Simulation summary

Q: What does HSE06 on r²SCAN geometries give for an O atom (bonded to 3 Ga; 3.78 Å from the defect) at interstitial H (charge +1; as a hydroxyl; nearest metals Ga at 2.4 Å, Ga at 2.4 Å, In at 2.8 Å, In at 2.9 Å and Ga at 3.0 Å) in amorphous In-Ga mixed oxide with a molar In-to-Ga ratio of 1:1 (remark: such values missed their lab check; a learned potential made the glass; includes a lasting rearrangement of the glass)?
A: The nuclear quadrupole coupling constant C_Q of ¹⁷O is 5.36 MHz.

Q: What does HSE06 on r²SCAN geometries give for an O atom (bonded to 4 Zn; 3.97 Å from the defect) at interstitial H (charge +1; as a hydroxyl; nearest metals Ga at 2.4 Å, Zn at 2.4 Å, Zn at 2.5 Å, Zn at 2.9 Å and Zn at 3.0 Å) in amorphous Ga-Zn oxide (Ga:Zn = 1:2) (remark: such values missed their lab check; a learned potential made the glass; includes a lasting rearrangement of the glass; the sign means little, as η is near 1)?
A: The nuclear quadrupole coupling constant C_Q of ¹⁷O is -2.33 MHz.

Q: What does HSE06 on r²SCAN geometries give for an O atom (bonded to 2 In and 2 Zn; 3.65 Å from the defect) at an O vacancy holding two H (charge +2; as one H on metal and a hydroxyl; the missing O was bonded to 2 In and 2 Zn; nearest metals In at 1.9 Å, Zn at 2.1 Å, Zn at 2.2 Å, In at 2.6 Å and Zn at 3.7 Å) in amorphous In-Ga-Zn oxide (In:Ga:Zn = 5:1:3) (remark: such values missed their lab check; a learned potential made the glass)?
A: The nuclear quadrupole coupling constant C_Q of ¹⁷O is 2.58 MHz.

Q: What does LAK on r²SCAN geometries give for an O atom (bonded to 2 Ga and 1 Zn; 2.87 Å from the defect) at an O vacancy holding two H (charge 0; as two H on metals; the missing O was bonded to 2 Ga and 1 Zn; nearest metals Ga at 1.7 Å, Ga at 2.9 Å, Ga at 3.1 Å, Zn at 3.6 Å and Ga at 3.7 Å) in amorphous Ga-Zn mixed oxide with a molar Ga-to-Zn ratio of 1:1 (remark: such values missed their lab check; a learned potential made the glass; includes a lasting rearrangement of the glass; the sign means little, as η is near 1)?
A: The nuclear quadrupole coupling constant C_Q of ¹⁷O is 3.78 MHz.

Q: What does HSE06 on r²SCAN geometries give for an O atom (bonded to 2 In and 2 Zn; 3.00 Å from the defect) at an O vacancy holding one H (charge -1; as H on metal; the missing O was bonded to 1 In and 3 Zn; nearest metals Zn at 1.3 Å, In at 2.0 Å, Zn at 2.1 Å, Zn at 2.3 Å and Zn at 3.1 Å) in amorphous In-Zn mixed oxide with a molar In-to-Zn ratio of 1:3 (remark: such values missed their lab check; a learned potential made the glass; it may ionize in a larger cell; metals trap two of the electrons, and in HSE06 such forms are almost never as stable as charge +1)?
A: The nuclear quadrupole coupling constant C_Q of ¹⁷O is 4.20 MHz.

Task: estimate the r2SCAN result for an O atom (bonded to 1 In and 2 Ga at 1.88 to 2.11 Å) in amorphous In-Ga oxide (In:Ga = 1:2) (defect-free, quenched sample 7) (remark: such values missed their lab check; a learned potential made the glass).
Answer: nuclear quadrupole coupling constant C_Q of ¹⁷O 5.07 MHz and ηQ 0.06

Task: estimate the HSE06 on r²SCAN geometries result for an O atom (bonded to 5 Zn at 1.99 to 2.34 Å) in amorphous Ga-Zn oxide (Ga:Zn = 1:5) (defect-free, quenched sample 5) (remark: such values missed their lab check; a learned potential made the glass).
Answer: nuclear quadrupole coupling constant C_Q of ¹⁷O -1.14 MHz

Task: estimate the r2SCAN result for an O atom (bonded to 1 In and 2 Ga; 3.49 Å from the defect) (the lower in coupling of 2 such) at interstitial H (charge -1; as a hydroxyl; nearest metals Ga at 2.3 Å, Ga at 2.5 Å, Ga at 2.5 Å, Ga at 2.9 Å and In at 3.3 Å) in amorphous In-Ga-Zn oxide (In:Ga:Zn = 1:4:1) (remark: such values missed their lab check; a learned potential made the glass; metals trap two of the electrons, and in HSE06 such forms are almost never as stable as charge +1; includes a lasting rearrangement of the glass).
Answer: nuclear quadrupole coupling constant C_Q of ¹⁷O 4.57 MHz and ηQ 0.64

Q: What does LAK on r²SCAN geometries give for an O atom (bonded to 4 Zn; 3.33 Å from the defect) at an O vacancy (charge +2; the missing O was bonded to 1 In and 3 Zn; nearest metals Zn at 2.2 Å, In at 2.3 Å, Zn at 2.3 Å, Zn at 2.5 Å and Zn at 3.3 Å) in amorphous In-Zn mixed oxide with a molar In-to-Zn ratio of 1:5 (remark: such values missed their lab check; a learned potential made the glass)?
A: The nuclear quadrupole coupling constant C_Q of ¹⁷O is 0.55 MHz.

Q: What does r2SCAN give for an O atom (bonded to 2 In and 1 Ga; 2.61 Å from the defect) at an O vacancy with one H 2.6 Å away (charge -1; as H on metal; the missing O was bonded to 1 In, 1 Ga and 2 Zn; the metals nearest to the vacant site are Ga at 1.6 Å, In at 1.7 Å, Zn at 2.2 Å, Zn at 2.3 Å and Zn at 3.6 Å) in amorphous In-Ga-Zn oxide (In:Ga:Zn = 2:1:1) (remark: such values missed their lab check; a learned potential made the glass; metals trap two of the electrons, and in HSE06 such forms are almost never as stable as charge +1)?
A: The nuclear quadrupole coupling constant C_Q of ¹⁷O is 2.79 MHz and the ηQ is 0.49.

Q: What does HSE06 on r²SCAN geometries give for an O atom (bonded to 3 In and 1 Zn at 1.97 to 2.21 Å) in amorphous In-Ga-Zn oxide (In:Ga:Zn = 5:1:6) (defect-free, quenched sample 7) (remark: such values missed their lab check; a learned potential made the glass; the sign means little, as η is near 1)?
A: The nuclear quadrupole coupling constant C_Q of ¹⁷O is 1.71 MHz.

Task: estimate the r2SCAN result for an O atom (bonded to 3 In and 1 Zn; 3.24 Å from the defect) at interstitial H (charge -1; as a hydroxyl; nearest metals Zn at 2.5 Å, In at 2.6 Å, In at 2.6 Å, Zn at 2.7 Å and In at 2.9 Å) in amorphous In-Zn mixed oxide with a molar In-to-Zn ratio of 2:1 (remark: such values missed their lab check; a learned potential made the glass; it may ionize in a larger cell; metals trap two of the electrons, and in HSE06 such forms are almost never as stable as charge +1; includes a lasting rearrangement of the glass).
Answer: nuclear quadrupole coupling constant C_Q of ¹⁷O 1.83 MHz and ηQ 0.34

Q: What does HSE06 on r²SCAN geometries give for an O atom (bonded to 1 Ga and 3 Zn; 3.22 Å from the defect) at an O vacancy with one H 2.3 Å away (charge -1; as H on metal; the missing O was bonded to 1 Ga and 3 Zn; the metals nearest to the vacant site are Ga at 1.5 Å, Zn at 1.7 Å, Zn at 1.7 Å, Zn at 2.6 Å and In at 3.4 Å) in In-Ga-Zn oxide (amorphous, 1:3:6 metal atomic ratio) (remark: such values missed their lab check; a learned potential made the glass; metals trap two of the electrons, and in HSE06 such forms are almost never as stable as charge +1)?
A: The nuclear quadrupole coupling constant C_Q of ¹⁷O is -2.18 MHz.

Task: estimate the LAK on r²SCAN geometries result for an O atom (bonded to 3 Ga; 3.12 Å from the defect) at an O vacancy holding one H (charge +1; as H on metal; the missing O was bonded to 3 Ga; nearest metals Ga at 1.7 Å, Ga at 1.9 Å, Ga at 2.8 Å, Ga at 2.9 Å and Ga at 3.2 Å) in amorphous Ga2O3 (remark: such values missed their lab check; a learned potential made the glass).
Answer: nuclear quadrupole coupling constant C_Q of ¹⁷O 5.10 MHz

Task: estimate the HSE06 on r²SCAN geometries result for an O atom (bonded to 1 In and 3 Ga at 1.98 to 2.28 Å) in amorphous In-Ga mixed oxide with a molar In-to-Ga ratio of 1:5 (non-defective cell, melt-quench realization 7) (remark: such values missed their lab check; a learned potential made the glass).
Answer: nuclear quadrupole coupling constant C_Q of ¹⁷O -2.54 MHz

Task: estimate the r2SCAN result for an O atom (neighbours Zn at 1.92 Å (which has 4 O), Zn at 1.98 Å (4 O), In at 2.12 Å (5 O), In at 2.53 Å (5 O); 2.38 Å from the defect) at an O vacancy with one H 4.1 Å away (charge -1; as H on metal; the missing O was bonded to 2 In and 2 Zn; the metals nearest to the vacant site are Zn at 1.6 Å, In at 1.8 Å, In at 2.5 Å, In at 3.1 Å and Zn at 3.3 Å) in amorphous In-Zn oxide (In:Zn = 1:1) (remark: such values missed their lab check; a learned potential made the glass; metals trap two of the electrons, and in HSE06 such forms are almost never as stable as charge +1).
Answer: nuclear quadrupole coupling constant C_Q of ¹⁷O 2.76 MHz and ηQ 0.58